| Compound | Symmetry | Case | Functional | Remark | Result |
|---|---|---|---|---|---|
| Fe₂Al | No. 141 | (001) face, 16.7 Å thick layer | DFT-LDA | - | magnetic moment per atom 1.35 μB/atom |
| La2TaN3O | Immm | (100) surface, 9.9 Å film | r²SCAN+rVV10 | - | surface energy per unit area 1.62 J/m^2 |
| Cs₂CaSe₂ | No. 15 | P_Se, 1/12 substitution | r²SCAN+D4 | - | computed energy gap between occupied and unoccupied states 0.947 eV |
| Ag₉ZnIn₂ | No. 123 | neutral Agᵢ, 24-atom supercell | r2SCAN meta-GGA | - | maximum host-atom displacement 1.615 Å |
| Y₃Rh₂Sn | No. 123 | (101) face, 9.7 Å thick layer | HISS | - | computed electronic band gap 0.00 eV |
| Pt₄Pd₃ | No. 71 | (010) face, 9.8 Å thick layer | HISS | - | computed electronic band gap 0.00 eV |
| Sc₄BiSb₂ | No. 122 | neutral Hᵢ, 28-atom supercell | optB88-vdW | - | D(E) averaged from about 0.4 eV below to about 0.4 eV above EF 0.915 states/eV per atom |
| RbCu2I3 | Pnma | - | DFT (PBEsol) | - | V/N 32.9 Å³/atom |
| V₄Mn₇NiGa₄ | No. 215 | - | SevenNet-0 (machine-learned potential) | - | formation energy from the elements -0.26 eV atom⁻¹ |
| WGeAs | No. 12 | neutral Nᵢ, 36-atom cell, chemical potentials of the pure elements | BEEF-vdW | doubtful: it includes the strain energy of another functional's geometry | defect formation enthalpy ΔHf 1.93 eV |
| AgAl | No. 59 | - | r2SCAN meta-GGA | - | cell parameter a 2.901 Å; b-axis length 4.718 Å; unit cell dimension c 4.760 Å |
| Ni₂AuZn | No. 59 | (100) face, 4.2 Å thick layer | DFT (PBEsol) | - | computed electronic band gap 0.00 eV |
| Ag₅Al₇ | No. 6 | Au_Ag (site 4 of 5), 1/10 substitution | HSE06 hybrid DFT | doubtful: it includes the strain energy of another functional's geometry | energy of substitution -0.64 eV |
| Zr4NbNi5Sn5 | R3m | - | r2SCAN meta-GGA | - | D(E) averaged from about 0.4 eV below to about 0.4 eV above EF 0.301 states/eV per atom |
| SnWO₅ | No. 5 | Bi_Sn, 1/4 substitution | r2SCAN meta-GGA | - | cell parameter a 12.83 Å; b-axis length 4.882 Å; unit cell dimension c 5.622 Å; average distance from the dopant site to its 6 nearest neighbors 2.211 Å; ΔV_atom/V_atom 2.671 % |
| SbSeCl | P63mc | sheet, 1 layer | PET-MAD-S 1.6+D3(BJ) (machine-learned potential) | - | energy of cleavage 0.29 J/m^2 |
| RbBaHgBi | No. 216 | (110) face, 8.9 Å thick layer | DFT (PBEsol) | - | ionization energy 2.96 eV |
| TiV₃O₈ | No. 71 | - | WC | - | magnetic moment per atom 0.25 μB/atom |
| Hf3ZrBi2P2 | P3m1 | Ta substituting for Zr, 1 in 4 | HISS | - | D(E) averaged from about 0.4 eV below to about 0.4 eV above EF 0.203 states/eV per atom |
| Fe₅Pt₃Pd₂ | No. 123 | (101) face, 10.6 Å thick layer | MGGAC | - | workfunction 4.47 eV |
| Ge₂BiGaTe₅ | No. 160 | - | rVV10 | - | C33 35.83 GPa; C44 3.88 GPa; Poisson's ratio from the Hill-averaged bulk and shear moduli 0.406 |
| Nb₂W₂Mo₃C₇ | No. 156 | - | AM05 | - | D(E) averaged from about 0.4 eV below to about 0.4 eV above EF 0.376 states/eV per atom |
| UGeTe | No. 139 | - | HSE06 hybrid DFT | - | computed electronic band gap 0.00 eV |
| FeBi₂HfO₆ | No. 14 | - | HSE06 hybrid DFT | - | shortest interatomic contact 2.072 Å |